DFT results

ScGaO3 (C2/c) was studied in PBEsol, where its electron effective mass m* equals 0.48 m₀.

Within r²SCAN, PuNi2Si2 (I4/mmm) is found to have a DOS within ~0.4 eV of E_F of 1.032 states/eV per atom, an electron spin polarization in an energy window around E_F of 0.53 % and a largest single-site spin moment (m_max) of 4.777 μB.

Within HSE06, SrY2S3 (P-3m1) (P3m1-type order, 33% pairs of dissimilar atoms) (remark: doubtful: it includes the strain energy of another functional's geometry) is found to have a formation energy per atom of -2.20 eV/atom.

Within PBEsol, Sc2In2Al3N7 (Cm) (under uniaxial strain of -2.4% in the [010] direction, other dimensions fixed) is found to have an electron effective mass m* of 0.85 m₀.

Within HSE06, HfTaTeSSe2 (Pm) is found to have a computed E_gap of 0.00 eV.

Ir4CuAuZn6 (C2/m) (C2/m configuration) was studied in PBEsol (remark: doubtful), where its DOS within ~0.4 eV of E_F equals 0.259 states/eV per atom.

Ir7Sn (Fm-3m) (on the lattice of Pt7Sn) was studied in r²SCAN, where its bulk modulus B equals 233 GPa.

La2NiSn (Pnma) was studied in PBEsol, where its formation energy per atom equals -0.61 eV/atom.

PbNiC2O6 (R-3m) (at 5 gigapascals) was studied in r²SCAN, where its orientationally averaged effective hole mass (harmonic average) equals 3.074 m₀ and its largest single-site spin moment (m_max) equals 1.719 μB.

ZrMo2SnS8 (P2/m) (at 4 gigapascals) was studied in r2SCAN+rVV10, where its a equals 5.921 Å, its b equals 3.428 Å, its lattice constant c equals 11.12 Å, its ρ_calc equals 4.842 g/cm3 and its mean distance to the closest neighbouring atom equals 2.472 Å.

Within HSE12, SrBF5 (Pmn21) is found to have a computed E_gap of 10.69 eV.

Within MACE-MPA-0 (machine-learned potential), TiNb3W3Al (R3) is found to have a V/N of 16.8 A^3/atom.

Within r²SCAN, NbC (Immm) (on the lattice of NbB) is found to have an elastic Debye temperature θ_D of 764.0 K. Measurements on unstrained NbC (NaCl type, Fm-3m) find a Debye temperature of 761 K (calorimetric).

Ni7Ge (Fm-3m) was studied in LAK, where its computed E_gap equals 0.00 eV.

Within CHGNet 0.3.0 (machine-learned potential), CrNi5C2N2 (Cm) (at 3 gigapascals) is found to have a V/N of 8.8 A^3/atom.

Within r2SCAN+D3(BJ), Nb2SnSSe5 (P3m1) is found to have a formation energy per atom of -0.78 eV/atom.